Computed values

1. EuAsO2I (P21/m): DFT-r2SCAN formation energy from the elements -1.87 eV/atom